Simulation summary

Formula & Symmetry & Case & Functional & Remark & Average Poisson strain [%] \\
\hline
Ge$_2$SiC & P$\bar{4}$m2 & -2% [001] uniaxial strain & r2SCAN & - & 0.549 \\
LiScS$_2$ & R$\bar{3}$m & +2.25% [1$\bar{1}$00] uniaxial strain & PBEsol & - & -0.471 \\
SrGaSnH & P3m1 & +3% [0001] uniaxial strain & r2SCAN & - & -0.357 \\
tetragonal SrC2 & I4/mmm & -1% uniaxial strain along [110] & r2SCAN & - & 0.127 \\
hexagonal titanium diboride & - & -2.4% [1$\bar{1}$00] uniaxial strain & PBEsol & - & 0.361 \\
T2-MgAl$_2$C$_2$ & - & -1% [11$\bar{2}$0] uniaxial strain & PBEsol & - & 0.265 \\
potassium tetrabromopalladate & P4/mmm & +1% [001] uniaxial strain & r2SCAN & - & -0.191 \\
molybdenum phosphide & P$\bar{6}$m2 & -0.5% [11$\bar{2}$0] uniaxial strain & PBEsol & - & 0.127 \\
hcp lutetium & - & -1% [0001] uniaxial strain & PBEsol & - & 0.171 \\
InGaN$_2$ & R3m & -0.5% [0001] uniaxial strain & PBEsol & - & 0.124 \\
Ti2CSn MAX phase & P63/mmc & +2% uniaxial strain along [0001] & PBEsol & - & -0.408 \\
SiGe & P-3m1 & +2.4% uniaxial strain along [0001] & r2SCAN & - & -0.283 \\
L1₁-ordered PtCu & - & +3% [0001] uniaxial strain & PBEsol & - & -0.738 \\
Cd$_2$SSe & P$\bar{4}$m2 & +1% [001] uniaxial strain & PBEsol & - & -0.417 \\
Al$_2$AsSb & P$\bar{4}$m2 & -1.2% [001] uniaxial strain & PBEsol & - & 0.408 \\
D022 TiAl3 & I4/mmm & +1.6% uniaxial strain along [001] & PBEsol & - & -0.228 \\
MgBe2N2 & P-3m1 & -0.5% uniaxial strain along [0001] & PBEsol & - & 0.069 \\
BeZnS2 & P-4m2 & -2.4% uniaxial strain along [001] & PBEsol & - & 0.873 \\
GaBPSb & P3m1 & -4.5% [0001] uniaxial strain & PBEsol & doubtful & 0.651 \\
hexagonal WC & P-6m2 & -2.4% uniaxial strain along [0001] & PBEsol & - & 0.482 \\
omega-phase titanium & - & +1% [1$\bar{1}$00] uniaxial strain & PBEsol & - & -0.259 \\
In2AlN3 & I-4m2 & +3.6% uniaxial strain along [001] & PBEsol & - & -1.341 \\
Pt$_2$Al$_3$ & P$\bar{3}$m1 & +0.5% [0001] uniaxial strain & PBEsol & - & -0.133 \\
WC-type tantalum mononitride & - & +1.5% [1$\bar{1}$00] uniaxial strain & PBEsol & - & -0.306 \\